Simulation summary

LAK gives N on O's site in a stack of amorphous HfO2 between TiN(001) electrodes (8.6 Å from the electrode's outer plane at interface 1, in the amorphous HfO2, at a site bonded to 3 Hf, 8.6×10¹³ per cm²) (remark: one site in one model) a defect charge state q at the Fermi level of the electrode of -1 e, a number of electrons transferred from the defect to the electrode (Bader) of -0.45 and a Bader charge of the N atom of -1.77 e.